First-principles data

[transition-state theory on HSE06-D3(BJ)//r2SCAN+rVV10] a-HfO₂ slab with 6.7 surface OH per nm², reaction O-H* + HfCp(NMe2)3 → O-Hf(C5H5)(NMe2)2* + HNMe2 (HfCp(NMe2)3 = (cyclopentadienyl)tris(dimethylamido)hafnium) at a full inhibitor layer of methanesulfonic acid (bound by MeSO3H + OH* → CH3SO3* + H2O; 4.2 per nm²), surface cell area 1.19 nm², p = 10 Pa (remark: not checked against measurements; a higher saddle may lie on the way; a product has no bond to the surface, and might desorb; a surface atom is drawn up, over an unknown barrier; an unconfirmed saddle; one patch of a glass that a learned potential made; with estimated vibrations): log₁₀ of the net reaction rate per surface site (s⁻¹) at 150 °C, side reactions ignored = -30.2, log₁₀ of the net reaction rate per surface site (s⁻¹) at 250 °C, side reactions ignored = -25.8, log₁₀ of the net reaction rate per surface site (s⁻¹) at 350 °C, side reactions ignored = -22.8
[transition-state theory on ωB97M-V//r2SCAN+rVV10] a-Al₂O₃ slab with 7.2 surface OH per nm², reaction O-H* + Ru(cymene)(chd) → O-Ru(cymene)(chd·H)* (Ru(cymene)(chd) = (1,3-cyclohexadiene)(p-cymene)ruthenium), surface cell area 1.11 nm², p = 10 Pa (remark: r2SCAN+rVV10 missed its lab check on sticking probabilities; a lower path may exist; crowded by its periodic images; includes a surface proton's move; one patch of a glass that a learned potential made; the product can fall back, so it assumes a further step that takes 1 s; the saddle may be that of another motion; the slab has a lower form): log₁₀ of the net reaction rate per surface site (s⁻¹) at 150 °C, side reactions ignored = -10.6, log₁₀ of the net reaction rate per surface site (s⁻¹) at 250 °C, side reactions ignored = -10.8, log₁₀ of the net reaction rate per surface site (s⁻¹) at 350 °C, side reactions ignored = -11.7, log₁₀ of the net reaction rate per surface site (s⁻¹) at 450 °C, side reactions ignored = -12.3
[transition-state theory on optB88-vdW//r2SCAN+rVV10] bare Ru(0001), reaction HfCl4 → HfCl3* + Cl* at a full inhibitor layer of 3-hexyne (bound by hexyne → C6H9* + ½ H2; 3.2 per nm²), 1.57 nm² cell, gas at 10 Pa (remark: not checked against measurements; an unconfirmed saddle; the product can fall back, so it assumes a further step that takes 1 s; with estimated vibrations): log₁₀ of the net reaction rate per surface site (s⁻¹) at 150 °C, side reactions ignored = -16.6, log₁₀ of the net reaction rate per surface site (s⁻¹) at 250 °C, side reactions ignored = -15.9, log₁₀ of the net reaction rate per surface site (s⁻¹) at 350 °C, side reactions ignored = -15.5
[transition-state theory on ωB97M-V//r2SCAN+rVV10] a-Si₃N₄ surface bearing 4.3 NH₂ groups and 4.3 NH groups per nm², reaction N-H* + Ru(chd)(CO)3 → N-Ru(CO)3(chd·H)* (Ru(chd)(CO)3 = tricarbonyl(1,3-cyclohexadiene)ruthenium), surface cell area 1.16 nm², p = 10 Pa (remark: r2SCAN+rVV10 missed its lab check on sticking probabilities; a lower path may exist; its edge-sharing tetrahedra may be unusually reactive; one patch of a glass that a learned potential made; the product can fall back, so it assumes a further step that takes 1 s; the slab has a lower form; with estimated vibrations): log₁₀ of the net reaction rate per surface site (s⁻¹) at 150 °C, side reactions ignored = -20.8, log₁₀ of the net reaction rate per surface site (s⁻¹) at 250 °C, side reactions ignored = -19.1, log₁₀ of the net reaction rate per surface site (s⁻¹) at 350 °C, side reactions ignored = -18.2, log₁₀ of the net reaction rate per surface site (s⁻¹) at 450 °C, side reactions ignored = -17.6
[transition-state theory on optB88-vdW//r2SCAN+rVV10] a-SiO₂ slab with 4.1 surface OH per nm², reaction O-[C3H9Si]* + Ru(EtCp)(dmpd) → O-Ru(EtCp)* + [C3H9Si]dmpd (Ru(EtCp)(dmpd) = (2,4-dimethylpentadienyl)(ethylcyclopentadienyl)ruthenium) at a full inhibitor layer of (dimethylamino)trimethylsilane (bound by SiMe3(NMe2) + H* → SiC3H9* + C2H7N; 2.8 per nm²), surface cell area 1.45 nm², p = 10 Pa (remark: not checked against measurements; from a constrained structure, not a true saddle; one patch of a glass that a learned potential made; the final products' energy is unknown; the slab has a lower form; with estimated vibrations): log₁₀ of the net reaction rate per surface site (s⁻¹) at 150 °C, side reactions ignored = -39.8, log₁₀ of the net reaction rate per surface site (s⁻¹) at 250 °C, side reactions ignored = -32.5, log₁₀ of the net reaction rate per surface site (s⁻¹) at 350 °C, side reactions ignored = -27.5
[transition-state theory on rev-vdW-DF2//r2SCAN+rVV10] bare Cu(111) surface, reaction [C4H10O3P]* + HfCp(NMe2)3 → NMe2* + [C4H10O3P]Hf(C5H5)(NMe2)2* (HfCp(NMe2)3 = (cyclopentadienyl)tris(dimethylamido)hafnium) at a full inhibitor layer of butylphosphonic acid (bound by BuPO3H2 → PC4H10O3* + ½ H2; 5.4 per nm²), surface cell area 1.48 nm², p = 10 Pa (remark: not checked against measurements; a higher saddle may lie on the way; a product has no bond to the surface, and might desorb; a surface atom is drawn up, over an unknown barrier; an inhibitor lifts off the surface, over an unknown barrier; from a constrained structure, not a true saddle; the product can fall back, so it assumes a further step that takes 1 s; the true top may be higher; with estimated vibrations): log₁₀ of the net reaction rate per surface site (s⁻¹) at 150 °C, side reactions ignored = -15.9, log₁₀ of the net reaction rate per surface site (s⁻¹) at 250 °C, side reactions ignored = -15.8, log₁₀ of the net reaction rate per surface site (s⁻¹) at 350 °C, side reactions ignored = -15.8
[transition-state theory on rev-vdW-DF2//r2SCAN+rVV10] bare W(110) surface, reaction MoO2(acac)2 → MoO(acac)2* + O* (MoO2(acac)2 = bis(acetylacetonato)dioxomolybdenum), surface cell area 1.48 nm², p = 10 Pa (remark: this method missed its lab check on sticking probabilities; a higher saddle may lie on the way; a structure isn't fully relaxed; other bonds change too; the adsorbed molecule has a nearly broken bond; the saddle may be that of another motion; with estimated vibrations): log₁₀ of the net reaction rate per surface site (s⁻¹) at 150 °C, side reactions ignored = 4.2, log₁₀ of the net reaction rate per surface site (s⁻¹) at 250 °C, side reactions ignored = 4.1, log₁₀ of the net reaction rate per surface site (s⁻¹) at 350 °C, side reactions ignored = 4.1, log₁₀ of the net reaction rate per surface site (s⁻¹) at 450 °C, side reactions ignored = 4.0
[transition-state theory on r2SCAN+rVV10] clean TiN(100) surface, reaction iPrOH → C3H7O* + H* (by C-H scission, on the surface's metal atoms; iPrOH = isopropanol), surface cell area 1.16 nm², p = 10 Pa (remark: this method missed its lab check on sticking probabilities; assumes that the H is carried off; its electronic state is in doubt; with estimated vibrations): log₁₀ of the net reaction rate per surface site (s⁻¹) at 150 °C, side reactions ignored = -9.1, log₁₀ of the net reaction rate per surface site (s⁻¹) at 250 °C, side reactions ignored = -7.3, log₁₀ of the net reaction rate per surface site (s⁻¹) at 350 °C, side reactions ignored = -6.1, log₁₀ of the net reaction rate per surface site (s⁻¹) at 450 °C, side reactions ignored = -5.2